1. orthorhombic Sc₄GeS₂ in Cmcm, (130) surface plane: r²SCAN (remark: on (130), with the saddle 0.29 eV below the gas) r2SCAN activation energy for NH₃ dissociation from the gas phase 0.00 eV
2. rhombohedral ZnAgLi₃ in R3m, (0001) surface plane: r²SCAN (remark: on the second side of (0001), next to Li) r2SCAN activation energy for NH₃ dissociation from the gas phase 0.21 eV, r2SCAN activation energy for dissociation of adsorbed NH₃ 0.92 eV, NH₃ dissociation TS energy (r2SCAN) 0.208 eV
3. rhombohedral Co₄Ti₃Mg in R3̄m, (112̄0) surface plane: r²SCAN (remark: on (11−20), with the saddle 0.35 eV below the gas) r2SCAN activation energy for NH₃ dissociation from the gas phase 0.00 eV
4. orthorhombic CoSmSi₂ in Cmcm, (110) surface plane: r²SCAN (remark: on (110), with the saddle 0.21 eV below the gas) r2SCAN activation energy for NH₃ dissociation from the gas phase 0.00 eV
5. YScZn in Pnma, (010) surface: r²SCAN (remark: on (010), with the saddle 0.59 eV below the gas) r2SCAN activation energy for NH₃ dissociation from the gas phase 0.00 eV
6. orthorhombic Ti₂HfP in Cmcm, (130) surface plane: r²SCAN (remark: on (130), with the saddle 0.67 eV below the gas) r2SCAN activation energy for NH₃ dissociation from the gas phase 0.00 eV
7. η2-AlCu, (313̄) surface plane: r²SCAN (remark: on (31−3), with the saddle 0.13 eV below the gas) r2SCAN activation energy for NH₃ dissociation from the gas phase 0.00 eV
8. orthorhombic dibarium silicide in Pnma, (001) surface plane: r²SCAN (remark: on (001), with the saddle 0.14 eV below the gas) r2SCAN activation energy for NH₃ dissociation from the gas phase 0.00 eV
9. Ti4Nb3Al9 in P4/mmm, (101) surface: r²SCAN (remark: on the Ti2NbAl5 side of (101), with the saddle 0.39 eV below the gas) r2SCAN activation energy for NH₃ dissociation from the gas phase 0.00 eV
10. monoclinic CoPrC₂ in Cc, (010) surface plane: r²SCAN (remark: on (010), with the saddle 0.38 eV below the gas) r2SCAN activation energy for NH₃ dissociation from the gas phase 0.00 eV
11. tetragonal Bi₂CoZr₄ in I4/mcm, (110) surface plane: r²SCAN (remark: on (110), with the saddle 0.51 eV below the gas) r2SCAN activation energy for NH₃ dissociation from the gas phase 0.00 eV
12. cubic MgCa₃O in Pm3̄m, (100) surface plane: r²SCAN (remark: on the Ca2O side of (100), with the saddle 0.06 eV below the gas) r2SCAN activation energy for NH₃ dissociation from the gas phase 0.00 eV